DFT results

formula & space group & case & functional & remark & result \\
\hline
α-cristobalite SiO$_2$(101) slab with single (Q3) silanols at a coverage of 4.9 nm⁻² & - & C atom (in C8H17N2Ni; bonded to 3 H and C; 1.1 Å above the adsorbate-free surface's top heavy atom) of the adsorbed product of the step O-H* + Ni(iPr-amd)2 → O-Ni(iPr-amd)* + HiPr-amd (iPr-amd = N,N'-diisopropylacetamidinato), areal coverage of 0.61 per square nanometer & r2SCAN on r2SCAN+rVV10 geometries & the product may have lower forms & ground-state partial charge on C from Bader analysis -0.02 e; QTAIM charge of C in the presence of the core hole, including the hole's charge -1.11 e; Bader electrons gained by the adsorbate upon core-hole creation (overestimates the charge transfer) 0.07 \\
4H-silicon carbide & #186 & $\mathrm{As_{Si}}$–$\mathrm{S_{C}}$ pair, 4H polytype, charge +1, on the Si site with 4 C at 1.89 to 1.90 Å and the C site with 4 Si at 1.88 to 1.90 Å, atom: C with 3 Si at 1.86 to 1.92 Å and 1 As at 1.92 Å, 1.9 Å from the defect & r2SCAN meta-GGA & - & ground-state q$_{Bader}$(C) -2.27 e; change in C Bader charge relative to the perfect crystal 0.46 e \\
hydroxylated m-HfO$_2$(-111) slab with 2.3 singly coordinated and 2.3 bridge-bonded OH groups per nm² of surface & - & C atom (bonded to 3 H and Al) of intact adsorbed AlHMe2, areal coverage of 0.76 per square nanometer & r2SCAN on r2SCAN+rVV10 geometries & a bond of the surface opens & ground-state partial charge on C from Bader analysis -0.60 e; QTAIM charge of C in the presence of the core hole, including the hole's charge -1.30 e; Bader electrons gained by the adsorbate upon core-hole creation (overestimates the charge transfer) 0.16 \\